DFT results

monoclinic As4S3Te3 (P2/m) was studied in PBE+D3(BJ), where its K_0 equals 42 GPa.

orthorhombic MnNiF4 (Cmmm) was studied in PET-OMat-S (machine-learned potential), where its frequency of the lowest Γ-point optical mode (negative values denote imaginary frequencies) equals 60.23 cm-1.

Within PBE0@PBE, monoclinic Sn2Ge3S2Te3 (Cm) is found to have a calculated E_gap of 1.3 eV.

Within r²SCAN, monoclinic Ta2NbPO2 (Pm) (remark: doubtful: it includes the strain energy of another functional's geometry) is found to have an E_form of -1.3 eV/atom.

Within HSE06@PBE, tetragonal MgSn3O4 (P4mm) is found to have a calculated E_gap of 1.7 eV.

cubic NaCu2 (Fd-3m) was studied in PBEsol (remark: doubtful; without LO-TO splitting), where its highest optical phonon frequency at Γ equals 248 cm-1.

Experiment gives unstrained BaTiO3 (Pm-3m) a band gap of 3.41 eV (thermal gap from high-temperature equilibrium conductivity (above 600 C), conductivity minimum vs PO2). Within HSE06, cubic perovskite barium titanate (in the PbTiO3 lattice) is found to have a calculated E_gap of 3.2 eV.

Within HSE06@PBE, beta-Pb3P2O8 (R-3m) (ε_biax = +3% in the (11-20) plane) is found to have a calculated E_gap of 4.5 eV.

Within rVV10, ScGe2SbTe5 (P3m1) is found to have an E_form of -0.4 eV/atom.

Within PBEsol, tetragonal Ca4NSbBr2 (I-4m2) is found to have an electron effective mass of 0.42 mₑ.

In4Se3S (Cm) was studied in PET-OMat-S+D3(BJ) (machine-learned potential), where its E_form equals -0.5 eV/atom.

Within PBE, hexagonal ScFe3Mn3Sn6 (P6mm) is found to have an E_form of -0.1 eV/atom.

monoclinic Y6ScInN8 (C2/m) (ε_[100] = +3%, uniaxial) was studied in PBEsol, where its orientationally averaged effective hole mass (harmonic average) equals 0.516 mₑ, its E(ε) − E(0) equals 11.29 meV atom⁻¹ and its uniaxial stress (tension positive) equals 9.002 GPa.

trigonal In2Ga5AlP8 (P3m1) (+3% strain along the [1-100] axis, no transverse cell relaxation) was studied in PET-OMAD-S (machine-learned potential), where its E(ε) − E(0) equals 7.463 meV atom⁻¹ and its uniaxial stress (tension positive) equals 3.651 GPa.

Within PBE+U, Rb2Li3FeO4 (Ibam) is found to have a largest atomic spin magnetic moment of 4.120 Bohr magnetons.

NbWSe3Te (P3m1) (+2.25% biaxial strain in the (0001) plane) was studied in PBE+D3(BJ), where its lattice constant a equals 3.463 angstrom, its c equals 12.87 angstrom, its ρ equals 7.972 g/cm^3, its mean nearest-neighbour distance equals 2.609 angstrom, its shortest Nb nearest-neighbour distance equals 2.577 angstrom and its d_max from Nb to its first coordination shell equals 2.781 angstrom.